Task: estimate the r²SCAN+rVV10 result for aniline adsorbed on GaN(10-10), with one F on each top Ga and one H on each top N (undissociated, 1.01 molecules/nm²).
Answer: shortest hydrogen bond (N-H···N, from the surface's H to the acceptor) 1.94 Å and largest change in C-N bond length on adsorption 0.022 Å

Q: What does r²SCAN+rVV10 give for acetic acid adsorbed on Ge(100)-(2×1), with one SH and one H on each dimer, and every SH on the same side of the row (undissociated, 0.78 molecules/nm²)?
A: The shortest hydrogen bond (S-H···O, from the surface's H to the acceptor) is 2.03 Å, the largest change in C-O bond length on adsorption is -0.025 Å, the largest change in O-H bond length on adsorption is 0.020 Å and the largest change in C-H bond length on adsorption is 0.005 Å.